First-principles data

Fe substituting for Rh (site 1 of 4) in Rh8Pt3 in C2/m (1 in 24) was studied in DFT-HSE06, where its density of states within about 0.4 eV of the Fermi level equals 0.619 states/eV per atom, its spin polarisation near the Fermi level equals -31.34 %, its net spin moment of the cell equals 40.63 μB and its largest spin moment on one atom equals 3.654 μB. Within DFT-r2SCAN, a neutral Pd vacancy (next to 11 Au and 1 Pd) in Pd3Au13 in Amm2 (32-atom cell) is found to have a density of states within about 0.4 eV of the Fermi level of 0.291 states/eV per atom. A substitutional Zn impurity at the Ga site (Zn_Ga) (site 2 of 2) in GaPd2Sr in #12 (1 in 9) was studied in DFT-HSE06, where its density of states within about 0.4 eV of the Fermi level equals 0.328 states/eV per atom. Within MS1, a neutral Pt antisite on the Y site (Pt_Y) in Ag2PtY in #139 (36-atom cell) is found to have a density of states within about 0.4 eV of the Fermi level of 0.384 states/eV per atom. Within optB88-vdW, I substituting for Se (next to 4 In) in MgMnIn4Se8 in R3m (1 in 16) (remark: not the ground state) is found to have a density of states within about 0.4 eV of the Fermi level of 0.152 states/eV per atom, a spin polarisation near the Fermi level of -0.38 %, a net spin moment of the cell of 9.438 μB and a largest spin moment on one atom of 4.186 μB. Ag substituting for Pt in MgIrPtZn in F-43m (1 in 8) was studied in r²SCAN+D3(BJ), where its density of states within about 0.4 eV of the Fermi level equals 0.260 states/eV per atom. Ru substituting for Ti (site 2 of 3) in Ti2S3 in R-3 (1 in 12) was studied in BLYP, where its density of states within about 0.4 eV of the Fermi level equals 0.646 states/eV per atom. A neutral Cu-on-Ag antisite in Ti3AgCu4 in Pmm2 (32-atom cell) was studied in AM05, where its density of states within about 0.4 eV of the Fermi level equals 0.819 states/eV per atom. Cu substituting for Rh in LaRhNiAl2 in Cmme (1 in 6) was studied in DFT-HSE06, where its density of states within about 0.4 eV of the Fermi level equals 0.510 states/eV per atom. Within DFT-PBEsol, a neutral Nb vacancy (next to 2 Nb and 6 Ta) in Ta13Nb3 in Amm2 (32-atom cell) (remark: doubtful) is found to have a density of states within about 0.4 eV of the Fermi level of 1.224 states/eV per atom. Within DFT-r2SCAN, a neutral Sb vacancy (site 2 of 3) in In7As2Sb5 in C2/m (42-atom cell) is found to have a density of states within about 0.4 eV of the Fermi level of 0.480 states/eV per atom. Within DFT-HSE06, a substitutional Sn impurity at the Mg site (Sn_Mg) in Zr4Mg3 in #176 (1 in 12) is found to have a density of states within about 0.4 eV of the Fermi level of 0.571 states/eV per atom. A substitutional Ti impurity at the Hf site (Ti_Hf) (next to 9 Hf, 1 Pd and 4 Pt) in PdPtHf4 in #123 (12.5% Ti) was studied in DFT-PBEsol, where its density of states within about 0.4 eV of the Fermi level equals 0.620 states/eV per atom. A substitutional Al impurity at the Sn site (Al_Sn) (4-fold site) in Sn2Ir2Ba in #67 (1 in 12) was studied in DFT-r2SCAN, where its density of states within about 0.4 eV of the Fermi level equals 0.527 states/eV per atom. Ga substituting for B (3-fold site) in Ru2B3 in P63/mmc (2.38% Ga) was studied in DFT-r2SCAN, where its density of states within about 0.4 eV of the Fermi level equals 0.192 states/eV per atom. A neutral Ga antisite on the Pt site (Ga_Pt) in Ga3PdPt2Mg3 in #157 (27-atom cell) was studied in r²SCAN+D3(BJ)-ATM, where its density of states within about 0.4 eV of the Fermi level equals 0.322 states/eV per atom.